Calculated properties

Compound & Symmetry & Functional & Remark & Result \\
\hline
ordered KAuSe0.5S1.5 & Amm2 & r2SCAN & - & hole mass (harmonic mean over directions) 1.997 m_e; highest zone-centre vibration of the computed cell 325.2 cm⁻¹; energy of mixing from KAuSe2 and KAuS2 in the P4/mbm structure 4.190 meV/atom \\
ordered Sn0.25Si0.625Ge0.125 & Pm & HSE06 & - & hole mass (harmonic mean over directions) 0.182 m_e; shear modulus (Hill average) 52.31 GPa; Young's modulus (Hill average) 127.8 GPa; highest zone-centre vibration of the computed cell 481.9 cm⁻¹; energy of mixing from SnGe3 and SnSi3 in the Pmn21 structure 5.532 meV/atom; Poisson's ratio (Hill average) 0.222 \\
half-Heusler ZrIrSb & - & AK13 & - & hole mass (harmonic mean over directions) 0.351 m_e \\
NaBeP & P4/nmm & LDA & - & hole mass (harmonic mean over directions) 0.355 m_e; shear modulus (Hill average) 40.84 GPa; Young's modulus (Hill average) 99.54 GPa; elastic constant C11 147.0 GPa; elastic constant C12 24.57 GPa \\
ordered ZnS0.6Se0.2Te0.2 & Imm2 & HSE06 & doubtful & hole mass (harmonic mean over directions) 0.482 m_e \\
Ca3Hf2O7 & I4/mmm & r2SCAN & - & hole mass (harmonic mean over directions) 1.404 m_e \\
CaPdBi2O6 & R3 & BEEF-vdW & - & hole mass (harmonic mean over directions) 2.187 m_e \\
InAsO4 & Cmcm & optB88-vdW & - & hole mass (harmonic mean over directions) 1.742 m_e \\
Ca2Zn3S4Se & I-4m2 & r²SCAN+D4 & - & hole mass (harmonic mean over directions) 1.553 m_e \\
Ge2TiCl8 & C2/m & r²SCAN+rVV10 & - & hole mass (harmonic mean over directions) 0.634 m_e \\
In2Ga2AlP5 & Imm2 & r2SCAN & - & hole mass (harmonic mean over directions) 0.252 m_e \\
ordered Rb2S0.5Se0.5 & P4/mmm & LDA & doubtful & hole mass (harmonic mean over directions) 2.609 m_e \\